Q: What does transition-state theory on ωB97M-V//r2SCAN+rVV10 with a CCSD(T) cluster correction give for the reaction O-H* + Sb(NMe2)3 → O-Sb(NMe2)2* + HNMe2 (first ligand exchange) on α-cristobalite SiO2(101) with 4.9 single silanols per nm² (1.63 nm² cell) (remark: r2SCAN+rVV10 missed its lab check on barriers; a barrierless path may exist)?
A: The log k (base 10, s⁻¹) referenced to the adsorbed state, T = 100 °C is 10.4, the log k (base 10, s⁻¹) referenced to the adsorbed state, T = 200 °C is 10.8, the log k (base 10, s⁻¹) referenced to the adsorbed state, T = 300 °C is 11.0 and the log k (base 10, s⁻¹) referenced to the adsorbed state, T = 400 °C is 11.1.

Task: estimate the HISS + transition-state theory with a kT/h prefactor result for a •O≡Hf3 center near the interface of a-HfO2 with single-layer MoS2 (1.4 Å into the amorphous HfO2 from interface 2, total charge 0, reaction: O-H + H′2 → O-H′ + HH′) (remark: one path at one site in one model; more than one step, with one saddle converged; not checked against measurements).
Answer: lg(k_f/s⁻¹), ZPE-corrected, at 125 °C -0.6, lg(k_f/s⁻¹), ZPE-corrected, at 400 °C 5.2, log10 of the reverse-reaction rate per second with zero-point vibrational energy correction, 125 °C -0.6 and log10 of the reverse-reaction rate per second with zero-point vibrational energy correction, 400 °C 5.2

Q: What does ωB97M-V//ωB97X-D3(BJ) give for the bimolecular gas-phase exchange SiHCl3 + SiF4 → SiCl3F + SiHF3 (remark: not checked against measurements)?
A: The heat of reaction ΔH at 298 K is 2.8 kJ/mol, the Gibbs free energy of reaction at 100 °C and 1 bar is -1.5 kJ/mol, the Gibbs free energy of reaction at 200 °C and 1 bar is -2.7 kJ/mol, the Gibbs free energy of reaction at 300 °C and 1 bar is -3.8 kJ/mol and the Gibbs free energy of reaction at 400 °C and 1 bar is -4.9 kJ/mol.

Task: estimate the optB88-vdW//rev-vdW-DF2 result for AlH3(N(CH3)3) adsorbed on Rh(111) precovered with 11.9 Al per nm² (1.01 nm² cell) (remark: the same calculation in rev-vdW-DF2 missed its lab check on clean surfaces; it may split as it lands; the search may have missed a lower arrangement of the layer).
Answer: weakening of adsorption relative to the clean surface (positive if weaker) 2.18 eV

Task: estimate the DFT-r2SCAN result for an In atom (neighbours O at 2.08, 2.10, 2.12, 2.14 and 2.35 Å; nearest metal Zn at 3.00 Å; 2.36 Å from the defect) at an O vacancy (charge +2; the missing O was bonded to 2 In and 2 Zn; nearest metals In at 2.4 Å, Zn at 2.5 Å, Zn at 2.7 Å, In at 2.8 Å and Zn at 2.9 Å) in amorphous ternary oxide containing indium and zinc in a mole ratio of 1 to 2 (remark: such values missed their lab check, which had only other elements; a learned potential made the glass; includes a lasting rearrangement of the glass).
Answer: ¹¹⁵In NMR quadrupolar coupling parameter C_Q 147 MHz and electric field gradient asymmetry parameter 0.78

Q: What does DFT-r2SCAN give for an O atom (bonded to 4 In and 1 Zn at 2.08 to 2.42 Å) in amorphous ternary oxide containing indium and zinc in a mole ratio of 2 to 1 (melt-quench model no. 5, without defects) (remark: such values missed their lab check; a learned potential made the glass)?
A: The oxygen-17 quadrupolar coupling C_Q is 2.53 MHz and the electric field gradient asymmetry parameter is 0.62.

Q: What does DFT-r2SCAN give for a Ga atom (bonded to 4 O; 3.30 Å from the defect) at interstitial H (charge +1; as a hydroxyl; nearest metals Zn at 2.5 Å, Zn at 2.6 Å, In at 2.8 Å, In at 2.8 Å and In at 3.2 Å) in amorphous indium gallium zinc oxide with an atomic ratio of In:Ga:Zn = 2:1:2 (remark: not checked against measurements; a learned potential made the glass; includes a lasting rearrangement of the glass; without the cell's charged background, about 0.2 eV higher per unit of positive charge; with the core hole its sign may differ)?
A: The initial-state gallium 1s core-electron binding energy minus its mean value in the film without defects is 0.05 eV and the initial-state Ga 1s core-level binding energy shift relative to the same atom in the defect-free structure is -0.08 eV.

Task: estimate the TASK result for an O vacancy near the interface of orthorhombic HfO2(100) on amorphous SiO2 (4.5 Å into the orthorhombic HfO2 from interface 1, at a site bonded to 3 Hf) (remark: one site in one model; the same calculation in HSE06 missed its lab check).
Answer: defect charge transition energy (+1/0) above the valence band edge of orthorhombic HfO2 3.91 eV and defect charge transition energy (0/-2) above the valence band edge of orthorhombic HfO2 4.99 eV

Q: What does optB88-vdW//rev-vdW-DF2 give for the reaction Ru(hfac)2(CO)2(g) + 8 chd(g) → Ru(s) + 9 C6H6(g) + 6 CO(g) + 12 HF(g) (chd: 1,3-cyclohexadiene, hfac: hexafluoroacetylacetonate) (remark: this method missed its lab check, putting depositions too far uphill)?
A: The ΔE_rxn (electronic) is -1.91 eV, the ΔG at 200 °C with each gas at 1 bar is -15.60 eV, the ΔG at 300 °C with each gas at 1 bar is -18.21 eV and the ΔG at 400 °C with each gas at 1 bar is -20.83 eV.

Q: What does r2SCAN+rVV10 give for the band of the antisymmetric deformation of CH3 bonded to Al (2 modes per cell) at the reacting site after the step O-H* + O-AlMe2* → (O)2AlMe* + CH4 (earlier: AlMe3 monomer binds at O-H and loses Me as CH4) on amorphous InGaZnO4 with 6.9 OH/nm² (cell area 1.2 nm²) (remark: not checked against measurements; one small patch, and a learned potential made the glass; noisy force constants; the product may have lower forms)?
A: The out-of-plane IR intensity per cell is 2.1 km/mol.

Q: What does PBEsol on r2SCAN geometries give for Ir_i in Zr (P6_3/mmc) (remark: not checked against measurements)?
A: The heat of solution of Ir from bulk iridium is 0.28 eV.

Q: What does HSE06 ΔSCF on r2SCAN geometries give for a Zn atom (neighbours O at 1.99, 2.07, 2.21 and 2.22 Å; H at 1.67 Å; nearest metal Zn at 3.06 Å; 1.67 Å from the defect) at an O vacancy holding one H (charge -1; as H on metal; the missing O was bonded to 2 In, 1 Ga and 1 Zn; nearest metals Ga at 1.8 Å, In at 2.1 Å, In at 2.2 Å, Zn at 2.2 Å and In at 3.5 Å) in amorphous indium gallium zinc oxide with an atomic ratio of In:Ga:Zn = 5:1:3 (remark: not checked against measurements; a learned potential made the glass; it may ionize in a larger cell; metals trap two of the electrons, and in HSE06 such forms are almost never as stable as charge +1; without the cell's charged background, about 0.2 eV higher per unit of positive charge)?
A: The Zn 2p binding energy relative to the average for zinc in the defect-free film is -0.36 eV.

Task: estimate the DFT-PBEsol result for polar orthorhombic (Pca21) ZrO2 with Ta on 6.25% of the cation sites and N on 3.12% of the anion sites (stress-free, one quasi-random Zr30Ta2O62N2 cell, uniform polarization reversal with oxygen crossing the cation planes, through Pbcm) (remark: not checked against measurements).
Answer: activation barrier for ferroelectric switching 134.2 meV per formula unit, energy of the polarization-reversed state with respect to the starting state, for a fixed dopant arrangement 5.3 meV per formula unit and P_s along c (ΔP/2) 66.3 μC/cm²

Task: estimate the HSE06 (relaxed in HSE06) result for interstitial H in non-crystalline In-Nb oxide of metal ratio In:Nb = 5:1 (per-site values, averaged) (remark: a learned potential made the glass; not checked against measurements; only 4 of 12 sites gave a value; in r2SCAN it would probably ionise first at some sites).
Answer: lowest activation energy for one-step transfer of H from metal to oxygen forming OH, charge -1 0.95 eV

Task: estimate the ωB97X-D3(BJ) result for gaseous NbF4(OiPr)⁺ (doublet, cation of: tetrafluoro(isopropoxo)niobium) (remark: the ion is at best metastable).
Answer: length of the shortest bond between central Nb and ligand F 1.803 angstrom, largest Nb–F separation between centre and ligand 1.816 angstrom, Nb-O internuclear distance 2.122 angstrom, smallest F–Nb–F bond angle 94 deg, widest F–Nb–F angle 122 deg and smallest ∠(F–Nb–O) 82 deg

Task: estimate the DD-r2SCAN result for the (C_O + Si_Hf) complex in monoclinic HfO2 (O site with 4 Hf ligands, mean bond length 2.20 Å, net spin moment 1 μB when the charge is +1 and 0 μB when it is 0) (remark: it has rearranged away from the named sites; one charge is never the lowest (negative U)).
Answer: (0/+) CTL above the VBM 4.13 eV and (0/+) CTL below the CBM 2.45 eV

Q: What does DFT-r2SCAN give for Os_Si in Pd2Si (P-62m) (energetically preferred site among the inequivalent ones)?
A: The partial charge on osmium from Bader analysis is -0.23 e, the atomic magnetic moment of osmium is 0.91 μB, the relaxation volume is 11.2 Å^3, the minimum Os-Si distance is 2.50 angstrom and the minimum Os-Pd distance is 2.53 angstrom.

Q: What does G0W0@ωB97X-D3(BJ)//ωB97X-D3(BJ) give for gaseous GaH(NH2)2 (name: diamidohydridogallium) (remark: not checked against measurements)?
A: The binding energy of occupied level 8, counted from the highest, with levels of like energy grouped is 25.4 eV, the binding energy of occupied level 9, counted from the highest, with levels of like energy grouped is 25.9 eV, the binding energy of occupied level 10, counted from the highest, with levels of like energy grouped is 26.6 eV and the binding energy of occupied level 11, counted from the highest, with levels of like energy grouped is 26.7 eV.

Task: estimate the DFT-r2SCAN result for an In atom (bonded to 5 O; 3.92 Å from the defect) at an O vacancy holding two H (charge +2; as one H on metal and a hydroxyl; the missing O was bonded to 1 In and 2 Ga; nearest metals Ga at 1.9 Å, Ga at 2.2 Å, In at 2.8 Å, In at 3.4 Å and In at 3.5 Å) in amorphous indium gallium zinc oxide with an atomic ratio of In:Ga:Zn = 3:1:1 (remark: not checked against measurements; a learned potential made the glass; without the cell's charged background, about 0.2 eV higher per unit of positive charge; with the core hole its sign may differ).
Answer: initial-state indium 1s core-electron binding energy minus its mean value in the film without defects 0.02 eV and initial-state In 1s core-level binding energy shift relative to the same atom in the defect-free structure 0.12 eV

Task: estimate the r2SCAN on HSE06 geometries result for F on O's site next to La on Hf's site in HfZrO4 (Pc) (polar orthorhombic phase, Hf and Zr in alternate (001) planes, charge +1, spin 1/2, on the O site with 1 Hf and 2 Zr at a mean 2.11 Å, about C1 symmetry, nucleus: La with 7 O at 2.29 to 2.98 Å and 1 F at 2.45 Å, part of the defect, 2.32 Å from the atom with the most spin) (remark: a lower, rearranged state exists; the isotropic part lacks core polarization).
Answer: isotropic HFCC for lanthanum-139 117 MHz and axial component T of the ¹³⁹La A-tensor (A∥ = a_iso + 2T) 50.6 MHz

Q: What does PBEsol on HSE06 geometries give for the (Cl_C + N_i) complex in 4H-CSi (4H polytype, charge -1, spin 1/2, on the hexagonal site of C, about Cs symmetry, nucleus: Si with 3 C at 1.90 Å, 1 Cl at 1.94 Å and 3 Si at 2.51 Å, with the most spin)?
A: The spin-up minus spin-down electron count in the atom's Voronoi cell is 0.225 electrons.

Q: What does binary-encounter-Bethe (BEB) theory on Hartree-Fock orbitals with an ωB97M-V threshold give for gaseous Al(C5Me5) (name: (pentamethylcyclopentadienyl)aluminium) (remark: this method missed its lab check)?
A: The peak electron-impact TICS is 27.0 Å².

Task: estimate the r2SCAN with HSE06 band edges result for W_i in ordered In0.5Al0.5P (P-4m2) (remark: a lower state may be missing; spin-orbit coupling matters here, and is left out; less sure for a partly filled d or f shell; an unsure finite-size correction).
Answer: (2+/3+) CTL above the VBM 0.34 eV and (2+/3+) CTL below the CBM 1.93 eV

Q: What does r2SCAN + defect scattering theory give for off-center Cl on the Pd site in PdSi (Pnma) (remark: not checked against measurements; only metastable, as the same atoms are lower as a pair)?
A: The direction-averaged residual resistivity per atomic percent in the dilute limit is 37.9 μΩ cm per at.% and the dilute-limit defect resistivity per at.% for current along a is 32.4 μΩ cm per at.%.